Calculations on CHCCH(CH)O(ads) on Ir(100) with rev-vdW-DF2 yield a net charge of the adsorbed species by Bader analysis of -0.94 e, a ΔΦ_ads at an area of 1.19 nm² per adsorbate of -0.63 eV and a harmonic ν_max of the adsorbate of 2996 cm⁻¹.

Calculations on Mo(CH₂CHCH₂)₃ on the (110) surface of molybdenum precovered with 9.1 oxygen atoms per nm² (1.75 nm² surface supercell) with rev-vdW-DF2 yield a net charge of the adsorbed species by Bader analysis of -0.97 e, a change in work function due to adsorption of -0.77 eV and a harmonic ν_max of the adsorbate of 3059 cm⁻¹.

With rev-vdW-DF2, we obtain for SiH₂CH₃ on Si-terminated Mo₃Si(110) with 17.0 O atoms per nm² preadsorbed (1.35 nm² surface supercell) (remark: the surface itself rearranges; the layer rearranges into a lower form than its reference; the layer has a lower arrangement that the search missed; the search may have missed a lower arrangement of the layer; may include a further rebuilding of the surface) a net charge of the adsorbed species by Bader analysis of 0.58 e, a change in work function due to adsorption of -0.47 eV and a harmonic ν_max of the adsorbate of 3047 cm⁻¹.

Calculations on HCO on the Ni-terminated (100) surface of δ-Ni₂Si (axes b < a < c) bearing 15.3 Si atoms per nm² (1.05 nm² surface supercell) with rev-vdW-DF2 yield a net charge of the adsorbed species by Bader analysis of -1.95 e, a change in work function due to adsorption of -0.01 eV and a harmonic ν_max of the adsorbate of 2921 cm⁻¹.

Calculations on CCCHCHCO(ads) on Rh(100) with rev-vdW-DF2 yield a net charge of the adsorbed species by Bader analysis of -1.03 e, a ΔΦ_ads at an area of 1.16 nm² per adsorbate of -0.31 eV and a harmonic ν_max of the adsorbate of 3032 cm⁻¹.

With rev-vdW-DF2, we obtain for SiH₃N(CH₃)₂ adsorbed on Ni/Si-terminated NiSi(111) precovered with 1.3 iPr-amd per nm² (1.54 nm² cell, iPr-amd: N,N'-diisopropylacetamidinate) (remark: an adsorbed state may be short-lived) a net charge of the adsorbed species by Bader analysis of -0.09 e, a change in work function due to adsorption of -0.40 eV and a harmonic ν_max of the adsorbate of 3015 cm⁻¹.

With rev-vdW-DF2, we obtain for CH3O adsorbed on Ru(0001) precovered with 5.9 C2H5 per nm² (1.02 nm² cell) a net charge of the adsorbed species by Bader analysis of -0.53 e, a change in work function due to adsorption of 0.08 eV and a harmonic ν_max of the adsorbate of 3034 cm⁻¹.

Calculations on AlClF adsorbed on Al/Ru-terminated RuAl(110) with rev-vdW-DF2 yield a net charge of the adsorbed species by Bader analysis of 0.46 e, a ΔΦ_ads at an area of 1.01 nm² per adsorbate of 0.63 eV and a harmonic ν_max of the adsorbate of 798 cm⁻¹.